{"compound": "lithium iron fluoride LiFeF4", "space_group": "Cmmm", "system": "+1.6% uniaxial deformation along [100], cell otherwise fixed", "method": "LDA+U", "magnetic moment [μ_B/atom]": 0.0}
{"compound": "HfAuCu", "space_group": "P4/nmm", "method": "DFT-HSE06", "softest optical mode frequency at q = 0 (negative if unstable) [cm⁻¹]": 75.96}
{"compound": "Mg2Zn3CdSe6", "space_group": "P1", "method": "DFT-PBEsol", "direction-averaged optical dielectric constant": 6.301, "directionally averaged long-wavelength refractive index": 2.510}
{"compound": "BaSrMg4Ag6 intermetallic", "space_group": "P6/mmm", "system": "+1.5% equibiaxial strain in (10-10)", "method": "HISS", "calculated band-gap energy [eV]": 0.0}